cobalt manganese sulfide CoMnS2 (space group No. 26) by r2SCAN+rVV10 → density 3.82 g/cm³, energy above competing phases 26 meV/atom, cohesive energy 4.42 eV/atom
NaCuO2 (space group C2/m) by PBE → density 4.03 g/cm³, energy above competing phases 9 meV/atom, cohesive energy 3.70 eV/atom